Within r2SCAN+rVV10, a (112)-oriented surface of Ho<sub>3</sub>Ga<sub>4</sub> (Immm, orthorhombic) is found to have a surface energy of 1.35 J/m2.
A (210)-oriented surface of Na<sub>6</sub>MgBr<sub>8</sub> (Fm-3m, cubic) was studied in r²SCAN, where its surface energy equals 0.25 J/m2.
Within r²SCAN, the (331) surface of fluorite CdF2 (Fm-3m) is found to have a surface energy of 0.61 J/m2.
Within r²SCAN, a (010)-oriented surface of NdMoO<sub>4</sub>Br (P-1, triclinic) is found to have a surface energy of 0.42 J/m2.
A (10-11)-oriented surface of LaHg<sub>2</sub> (P6/mmm, hexagonal) was studied in r²SCAN, where its surface energy equals 0.72 J/m2.
A (010)-oriented surface of Mg<sub>2</sub>AuInS<sub>4</sub> (Cm, monoclinic) was studied in r²SCAN (remark: perhaps lowered by a distortion), where its surface energy equals 0.42 J/m2.
Within r²SCAN, a (100)-oriented surface of Pt<sub>2</sub>Bi<sub>3</sub>Sb (P2<sub>1</sub>, monoclinic) is found to have a surface energy of 0.59 J/m2.
Within r²SCAN, the (11-20) surface of Sc2Rh3In (P-3m1) is found to have a surface energy of 1.67 J/m2.
Within r2SCAN+U, a (20-25)-oriented surface of 9R-BaMnO<sub>3</sub> is found to have a surface energy of 1.04 J/m2.
Within r²SCAN, a (10-10)-oriented surface of VFe<sub>4</sub>Co (P3m1, trigonal) is found to have a surface energy of 2.75 J/m2.
Within r2SCAN+U, a (310)-oriented surface of GaCrO<sub>3</sub> (C2/c, monoclinic) is found to have a surface energy of 1.35 J/m2.
A (201)-oriented surface of RuIr<sub>2</sub>Te<sub>6</sub> (C2/m, monoclinic) was studied in r²SCAN, where its surface energy equals 0.62 J/m2.